Calculations on ThMn12-type ZrFe$_{12}$ with DFT (r2SCAN) (remark: metallic, and in good metals electrons carry most of the heat) yield a ratio of bulk modulus to shear modulus of 2.10, a speed of longitudinal sound waves of 5.84 km/s, a transverse sound velocity of 3.15 km/s, a v$_{m}$ of 3.52 km/s, a characteristic Debye temperature Θ of 448 K and a minimum lattice thermal conductivity of 1.2 W/(m·K).

With DFT (r2SCAN), we obtain for MnPdCu$_{6}$ in P$\bar{6}$m2 (remark: metallic, and in good metals electrons carry most of the heat) a ratio of bulk modulus to shear modulus of 3.40, a speed of longitudinal sound waves of 4.84 km/s, a transverse sound velocity of 2.22 km/s, a v$_{m}$ of 2.51 km/s, a characteristic Debye temperature Θ of 323 K and a minimum lattice thermal conductivity of 0.97 W/(m·K).

With r2SCAN+U, we obtain for KLi$_{3}$Fe(C$_{2}$O$_{4}$)$_{3}$ in C2/c a ratio of bulk modulus to shear modulus of 4.36, a speed of longitudinal sound waves of 4.71 km/s, a transverse sound velocity of 1.97 km/s, a v$_{m}$ of 2.23 km/s, a characteristic Debye temperature Θ of 288 K and a minimum lattice thermal conductivity of 0.91 W/(m·K).

With DFT (r2SCAN), we obtain for Pt8GeSi2 in C2/m (remark: metallic, and in good metals electrons carry most of the heat) a ratio of bulk modulus to shear modulus of 3.74, a speed of longitudinal sound waves of 4.23 km/s, a transverse sound velocity of 1.88 km/s, a v$_{m}$ of 2.12 km/s, a characteristic Debye temperature Θ of 250 K and a minimum lattice thermal conductivity of 0.69 W/(m·K).

With DFT (r2SCAN), we obtain for FeCoNiAl in F$\bar{4}$3m (remark: metallic, and in good metals electrons carry most of the heat) a ratio of bulk modulus to shear modulus of 1.94, a speed of longitudinal sound waves of 6.57 km/s, a transverse sound velocity of 3.63 km/s, a v$_{m}$ of 4.05 km/s, a characteristic Debye temperature Θ of 531 K and a minimum lattice thermal conductivity of 1.5 W/(m·K).

With DFT (r2SCAN), we obtain for TiW8 in I4/mmm (remark: metallic, and in good metals electrons carry most of the heat) a ratio of bulk modulus to shear modulus of 2.03, a speed of longitudinal sound waves of 5.25 km/s, a transverse sound velocity of 2.86 km/s, a v$_{m}$ of 3.19 km/s, a characteristic Debye temperature Θ of 378 K and a minimum lattice thermal conductivity of 0.97 W/(m·K).

Calculations on CsUTiTe$_{5}$ in Pmma with r2SCAN+rVV10 (remark: metallic, and in good metals electrons carry most of the heat) yield a ratio of bulk modulus to shear modulus of 1.62, a speed of longitudinal sound waves of 2.69 km/s, a transverse sound velocity of 1.57 km/s, a v$_{m}$ of 1.74 km/s, a characteristic Debye temperature Θ of 160 K and a minimum lattice thermal conductivity of 0.31 W/(m·K).

With DFT (r2SCAN), we obtain for BaNi2Zn3 in Cmcm (remark: metallic, and in good metals electrons carry most of the heat) a ratio of bulk modulus to shear modulus of 3.05, a speed of longitudinal sound waves of 3.97 km/s, a transverse sound velocity of 1.90 km/s, a v$_{m}$ of 2.13 km/s, a characteristic Debye temperature Θ of 244 K and a minimum lattice thermal conductivity of 0.64 W/(m·K).

Calculations on CsNdZnTe3 in Cmcm with r2SCAN+rVV10 yield a ratio of bulk modulus to shear modulus of 1.71, a speed of longitudinal sound waves of 2.65 km/s, a transverse sound velocity of 1.52 km/s, a v$_{m}$ of 1.69 km/s, a characteristic Debye temperature Θ of 151 K and a minimum lattice thermal conductivity of 0.29 W/(m·K).

With DFT (r2SCAN), we obtain for YCo3Ga2 in Cmmm (remark: metallic, and in good metals electrons carry most of the heat) a ratio of bulk modulus to shear modulus of 1.69, a speed of longitudinal sound waves of 5.30 km/s, a transverse sound velocity of 3.05 km/s, a v$_{m}$ of 3.38 km/s, a characteristic Debye temperature Θ of 409 K and a minimum lattice thermal conductivity of 1.0 W/(m·K).

Calculations on Y2RhPtSi4 in Amm2 with DFT (r2SCAN) (remark: metallic, and in good metals electrons carry most of the heat) yield a ratio of bulk modulus to shear modulus of 2.57, a speed of longitudinal sound waves of 5.48 km/s, a transverse sound velocity of 2.77 km/s, a v$_{m}$ of 3.11 km/s, a characteristic Debye temperature Θ of 354 K and a minimum lattice thermal conductivity of 0.90 W/(m·K).

With DFT (r2SCAN), we obtain for YAgS2 in Pnma a ratio of bulk modulus to shear modulus of 2.38, a speed of longitudinal sound waves of 4.46 km/s, a transverse sound velocity of 2.32 km/s, a v$_{m}$ of 2.59 km/s, a characteristic Debye temperature Θ of 272 K and a minimum lattice thermal conductivity of 0.63 W/(m·K).

With DFT (r2SCAN), we obtain for Sr$_{2}$Co$_{2}$CP$_{2}$ in C2/m (remark: metallic, and in good metals electrons carry most of the heat) a ratio of bulk modulus to shear modulus of 1.54, a speed of longitudinal sound waves of 5.39 km/s, a transverse sound velocity of 3.18 km/s, a v$_{m}$ of 3.53 km/s, a characteristic Debye temperature Θ of 405 K and a minimum lattice thermal conductivity of 0.97 W/(m·K).

With DFT (r2SCAN), we obtain for Ba2ZrIrO6 in Fm-3m, cubic (remark: metallic, and in good metals electrons carry most of the heat) a ratio of bulk modulus to shear modulus of 2.03, a speed of longitudinal sound waves of 6.14 km/s, a transverse sound velocity of 3.35 km/s, a v$_{m}$ of 3.73 km/s, a characteristic Debye temperature Θ of 463 K and a minimum lattice thermal conductivity of 1.2 W/(m·K).

With r2SCAN+U, we obtain for Y$_{2}$MgCrO$_{6}$ in P$\bar{1}$ a ratio of bulk modulus to shear modulus of 2.09, a speed of longitudinal sound waves of 7.16 km/s, a transverse sound velocity of 3.87 km/s, a v$_{m}$ of 4.32 km/s, a characteristic Debye temperature Θ of 578 K and a minimum lattice thermal conductivity of 1.7 W/(m·K).

Calculations on Sr$_{3}$Ti$_{2}$TaO$_{9}$ in P$\bar{3}$m1 with r2SCAN+U (remark: metallic, and in good metals electrons carry most of the heat) yield a ratio of bulk modulus to shear modulus of 1.71, a speed of longitudinal sound waves of 7.28 km/s, a transverse sound velocity of 4.18 km/s, a v$_{m}$ of 4.64 km/s, a characteristic Debye temperature Θ of 596 K and a minimum lattice thermal conductivity of 1.6 W/(m·K).